First-principles data

ZrNi2Si2 (I4/mmm, No. 139), Fe_Ni center, 1 of 10 replaced; DFT-LDA (remark: doubtful: it includes the strain energy of another functional's geometry); substitutional energy: 0.51 eV
In2Al6As6BiSb (Cm); DFT-LDA; calculated energy band gap: 0.00 eV
RhPdGa(100) surface (I4mm, No. 107), 11.6 Å slab; GGA-PBEsol; WF: 4.45 eV
NbFe2 (Fd-3m, No. 227), Nb_Fe^{0} center, Fe-rich case, periodic cell with 24 atoms; PET-OMat-S (machine-learned potential); E_form: 1.45 eV
Pb3S2Se (C2/c), (010) surface, 6.3 Å film; GGA-PBEsol; calculated energy band gap: 0.00 eV
Tl2LiMnH6 (P-3m1, No. 164); r2SCAN+SOC; magnetization M: 0.20 μ_B/atom
corundum-type In2S3, I_S center, 1 of 18 replaced; vdW-DF2; calculated energy of the lowest unoccupied state relative to the highest occupied state: 0.000 eV
V3AlC2 (P6_3/mmc, No. 194), B_C center, 1 of 16 replaced; r2SCAN+rVV10; DOS within ~0.4 eV of EF: 0.462 states/eV per atom
Ti2Mo2AlC3 (P3m1); r²SCAN; DOS within ~0.4 eV of EF: 0.392 states/eV per atom
PtNi3 (R-3m); HSE; magnetization M: 0.69 μ_B/atom [lab value: Ni0.75Pt0.25 (alloy): saturation moment per atom 0.44 μB]
MgHf2In3(100) surface (Cmmm, No. 65), 6.2 Å slab; r2SCAN+SOC; DOS within ~0.2 eV of EF: 0.599 states/eV per atom
MgTa4Rh5(101) surface (P4/mmm, No. 123), 11.4 Å slab; DFT-LDA; DOS within ~0.2 eV of EF: 0.784 states/eV per atom
Ag2SO3(001) surface (P2_1/c, No. 14), 14.1 Å slab; HSE; average distance from each atom to its closest neighbor: 1.774 angstrom; film thickness t from the outermost nuclear positions: 14.13 angstrom; shortest interatomic distance: 1.472 angstrom
W3Se2Te4 (P3m1, No. 156), N_Se center (site 2 of 2), 1 of 8 replaced; r2SCAN+rVV10 (remark: doubtful: the moment doesn't fit the electron count, so bands are partly filled on this k-mesh); calculated energy of the lowest unoccupied state relative to the highest occupied state: 0.000 eV
AcZnPO (R-3m), neutral O interstitial, 32-atom cell, from the pure elements; DFT-LDA (remark: doubtful: it includes the strain energy of another functional's geometry); E_form: -2.84 eV
TaMo3Se6Te2 (Cm, No. 8); r2SCAN+D3(BJ); cell length a: 27.11 angstrom; unit-cell parameter b: 3.398 angstrom; c-axis length: 5.884 angstrom; crystal density: 7.505 g cm⁻³; average distance from each atom to its closest neighbor: 2.571 angstrom; β angle of the conventional unit cell: 102.1 °